PBEsol gives the band of the symmetric Hf-O stretch of O bonded to two Hf (mixed with the symmetric Hf-O stretch of OH bonded to two Hf; one mode per cell) at the reacting site after the step Hf-O-H* + HfCl4 → Hf-O-HfCl3* + HCl (earlier: HfCl4 binds at O-H and loses Cl as HCl, then H2O replaces the grafted group's Cl with OH, releasing HCl (three times)) on α-cristobalite SiO2(101) with 4.9 single silanols per nm² (1.6 nm² cell) (remark: such values missed their lab check in r2SCAN+rVV10; the product may have lower forms; less sure, as it couples to atoms that were held) a harm. freq. of 617 cm-1.